Simulation summary

## Li4H3 (space group P4/mmm)
r²SCAN, for the best-conducting or the mean polarisation results
ħω at interband Im ε = 1 (best-conducting or mean polarization): 1.24 eV
lowest plasmon excitation energy (polarization-averaged or polarized along the best-conducting direction): 1.22 eV

## NaZnAs (space group Pnma)
DFT (r2SCAN) results
electronic dielectric permittivity ε_el (r2SCAN meta-GGA): 10.65

## Ba2Mo3N7 (space group P-42_1m, #113)
DFT (r2SCAN) results
volume: 17.9 Å³/atom

## Sb2S3 (space group P21/m)
DFT-PBEsol results
high-frequency dielectric constant: 13.99
wavenumber of the lowest optical phonon at the Γ point: 48 cm⁻¹
maximum phonon frequency ω_max at Γ (with NAC): 326 cm⁻¹
mean polar phonon frequency: 70 cm⁻¹
measured: Sb2S3 (phase not stated): electronic permittivity 7.2 (single crystal, in the basal plane, 90 K, far-infrared reflectivity)

## BiScBr6 (space group R3)
r²SCAN+rVV10 results
calculated energy gap: 3.41 eV

## La2S4Tb (space group I-42d, #122)
DFT (r2SCAN) results
volume: 22.9 Å³/atom

## Br5Cs3HK (space group P-62m, #189)
r²SCAN+rVV10 results
net magnetization: 0.00 μB/atom

## NaO6VW (space group Cc, #9)
hybrid DFT (HSE06) results
calculated E_g^dir: 3.96 eV

## anti-Ruddlesden-Popper OP2Sr4
DFT (r2SCAN) results
static dielectric constant: 35.9

## double perovskite Ba2CaMoO6
hybrid DFT (HSE06) results
calculated energy gap: 3.48 eV

## Bi2F4O2Sr (space group I4/mmm, #139)
DFT-PBEsol results
E_form: -2.55 eV per atom

## BiCaTl (space group F-43m, #216)
DFT (r2SCAN) results
volume: 34.6 Å³/atom

## Cs2O6UZr (space group Fm-3m, #225)
DFT (LDA) results
calculated energy gap: 1.91 eV

## Na4Sn3F10 (space group C2/c)
DFT (r2SCAN) results
E_form: -2.70 eV per atom

## Cu2RbS4Ta (space group Ama2, #40)
DFT (r2SCAN) results
volume: 24.4 Å³/atom

## AlCl5Li2 (space group P-1, #2)
DFT (r2SCAN) results
high-frequency dielectric constant: 2.70

## BiCl6CuNa2 (space group R3, #146)
r²SCAN, of the electrons alone, at long wavelengths results
birefringence: 0.118
refractive index (RI): 1.846

## PbSb2O6 (space group P-31m)
DFT (r2SCAN) results
net magnetization: 0.00 μB/atom

## Bi3ClO2S2 (space group I4mm, #107)
r²SCAN+D4 results
remark: or more
maximum directional electron effective mass: 50 m_0
hole effective mass in the heaviest direction: 50 m_0

## Li2N2Th (space group P-3m1, #164)
r²SCAN+rVV10 results
calculated E_g^dir: 2.75 eV

## Al2GeIr2 (space group P-3m1, #164), element: Ge
a learned potential, harmonic, on a structure that the potential relaxed and DFT didn't results
lowest zone-center optical phonon frequency (MLIP, imaginary shown as negative): 117 cm⁻¹
highest Γ-point phonon frequency without LO-TO splitting (machine-learning potential): 366 cm⁻¹
lowest cell-doubling zone-boundary phonon frequency (MLIP, imaginary modes shown as negative): 61 cm⁻¹
MLIP minimum phonon frequency ω_min (negative if imaginary, otherwise 0): 0 cm⁻¹
highest phonon frequency from a machine-learned interatomic potential: 386 cm⁻¹
average vibrational frequency calculated with a machine-learned force field: 197 cm⁻¹

## KZnP3O9 (space group P-6c2)
hybrid DFT (HSE06) results
calculated energy gap: 6.68 eV

## Os3ReSc2 (space group P6_3/mmc, #194)
DFT-PBEsol results
Allen–Dynes logarithmic average frequency: 14.2 meV
clean-limit London penetration depth: 68 nm
superconducting coherence length in the clean limit: 17 nm
superconducting gap variation over the Fermi surface: 34 %
λ × mean-squared phonon energy: 278 meV²

## PdTaTi2 (space group P4/mmm, #123)
DFT (r2SCAN) results
volume: 16.4 Å³/atom